With r²SCAN+rVV10, we obtain for the band of the antisymmetric C-H stretch of CH3 bonded to N (the higher in wavenumber of 2 such; 6 modes per cell) at the reacting site after the step B-O-H* + Hf(NMe2)4 → B-O-Hf(NMe2)3* + HNMe2 (earlier: BCl3 binds at O-H and loses Cl as HCl, then H2O replaces the grafted group's Cl with OH, releasing HCl (twice)) on alpha-cristobalite SiO2 (101) surface carrying 4.9 × 10¹⁴ single silanols/cm² (1.6 nm² cell) (remark: the product may have lower forms) a mean bond length ⟨r⟩ of the stretching bonds of 1.094 angstrom and a bond-parallel Cartesian force constant k∥ between the two bonded atoms of 29.3 eV/Å².